Calculated properties

[DFT (r2SCAN)] Co₃Ir (I4/mmm, tetragonal): ρλ along the worst axis = 7.90 ×10⁻¹⁶ Ω m², spin polarisation of the current = 15 %
[DFT (r2SCAN)] FeB₂ (P6₃/mmc, hexagonal): ρλ along the worst axis = 31.6 ×10⁻¹⁶ Ω m²
[DFT (r2SCAN)] Hf6ZrTi (Amm2): ρλ along the worst axis = 16.3 ×10⁻¹⁶ Ω m²
[DFT (r2SCAN)] U₂ScB₆C₃ (P6/mmm, hexagonal): ρλ along the worst axis = 27.3 ×10⁻¹⁶ Ω m²